Formula & System & Functional & Remark & ETS(covered) − ETS(clean), both relative to the gas phase [eV] \\
\hline
CH3CH2OH* → CH2CH2OH* + H* step on the (0001) facet of Ru precovered with 1.3 DMPD per nm² & 1.59 nm² cell, dmpd: 2,4-dimethylpentadienyl & optB88-vdW//rev-vdW-DF2 & the same calculation in rev-vdW-DF2 missed its lab check on clean surfaces' barriers; the clean surface's cell may differ in width & 0.17 \\
surface reaction MoOCl3(ads) + Al(ads) → MoOCl2(ads) + AlCl(ads) on Mo(110) bearing 14.3 preadsorbed Al per nm² & 1.12 nm² surface supercell & RPBE//rev-vdW-DF2 & the clean surface's value is doubtful & 1.95 \\